| Formula | Space group | Case | Method | Remark | Result | experiment |
|---|---|---|---|---|---|---|
| Cd3F2Cl4 | #139 | - | PET-MAD-S 1.6 (machine-learned potential) | - | volume 27.3 Å³/atom | - |
| BiAlS3 | P3m1 | sheet, 3 layers | PBE+D4 | doubtful | electron affinity χ 3.68 eV | - |
| ZnO(10-10) slab | - | 11.2 Å thin film | PW91 | - | calculated direct band gap 0.950 eV | bulk ZnO (wurtzite, P63mc): band gap 3.2 eV |
| Cs2LiSbCl6 | #123 | H_i× center, 30-atom supercell, referenced to the pure elements | PBEsol | - | defect formation energy 0.72 eV | - |
| Cs2ScInF6(110) slab | #225 | 13.4 Å thin film | PBE | - | electron affinity χ 1.84 eV | - |
| ScTe | #194 | - | PW91 | - | density of states N(E) averaged over approximately E_F ± 0.4 eV 0.650 states/eV per atom | - |
| calcite-type CdCO3 | - | Ga_Cd center, 25% Ga substitution | r2SCAN | doubtful | total spin moment m_s of the cell 0.440 μB; largest local spin magnetic moment μ_spin 0.217 μB | - |
| Co3Pd2 | I4/mmm | - | MEAM (force field) | - | minimum optical phonon frequency ω_min at the Γ point (imaginary modes negative) 114.3 cm^-1 | - |